DFT results

r²SCAN on r²SCAN+rVV10 geometries run on clean (10-10) surface of GaN, intact adsorbed hexafluorobutadiene, at a coverage of 1.01/nm² finished: change in vacuum level on adsorption (after minus before) = 1.24 eV
r²SCAN on r²SCAN+rVV10 geometries run on AlN(0001), with three F for every four top Al atoms, intact adsorbed SiMe3Cl, coverage 1.00 per nm² (remark: the slab has an unscreened polarization field; at best metastable, as a reacted form is lower; a bond of the surface opens) finished: change in vacuum level on adsorption (after minus before) = -0.44 eV
r²SCAN on r²SCAN+rVV10 geometries run on clean (-111) face of HfO2 in the monoclinic phase, intact adsorbed TaCl5, at a coverage of 0.76/nm² finished: change in vacuum level on adsorption (after minus before) = 0.75 eV
r²SCAN on r²SCAN+rVV10 geometries run on clean (100) surface of MgO, intact adsorbed Sn(NMe2)4, at a coverage of 0.71/nm² finished: change in vacuum level on adsorption (after minus before) = -0.07 eV
r²SCAN on r²SCAN+rVV10 geometries run on clean (001) face of ZrO2 in the monoclinic phase, reacted MoO2Cl2 (split into ClMoO2 (on O and Zr) and Cl (on Zr)), at a coverage of 0.93/nm² (remark: the surface is metastable, as it has a lower form; other products may be lower) finished: change in vacuum level on adsorption (after minus before) = 0.45 eV
r²SCAN on r²SCAN+rVV10 geometries run on bare wurtzite ZnO(10-10), reacted acetylacetone (enol) (split into C5H7O2 (on Zn) and H (on O)), coverage 0.75 per nm² (remark: other products may be lower) finished: change in vacuum level on adsorption (after minus before) = -0.77 eV
r²SCAN on r²SCAN+rVV10 geometries run on bare rutile TiO2(110), reacted Hf(NMe2)4 (split into C6H18HfN3 (on O and Ti) and C2H6N (on Ti)), coverage 0.87 per nm² (remark: other products may be lower) finished: change in vacuum level on adsorption (after minus before) = -1.69 eV
r²SCAN on r²SCAN+rVV10 geometries run on amorphous Si2N2O with surface densities of 1.7 NH2, 3.4 OH and 3.4 NH per nm², reacted HBr (split into Br (with no bond to the surface) and H (on N)), at a coverage of 0.85/nm² (remark: one small patch, and a learned potential made the glass; the surface is metastable, as it has a lower form; other products may be lower) finished: change in vacuum level on adsorption (after minus before) = 1.09 eV
r²SCAN on r²SCAN+rVV10 geometries run on amorphous Al2O3 with a surface fluorine density of 7.2 nm⁻², intact adsorbed AsH3, at a coverage of 0.90/nm² (remark: one small patch, and a learned potential made the glass; the surface is metastable, as it has a lower form) finished: change in vacuum level on adsorption (after minus before) = -0.83 eV